Q: What does PBEsol give for Ti2ZnAl3 (Cmmm, No. 65)?
A: The resistivity at 300 K is 16.7 μΩ cm.

Q: What does r2SCAN give for Mg3Y3AgSi2 (P-62m) (remark: doubtful)?
A: The resistivity at 300 K is 58.5 μΩ cm.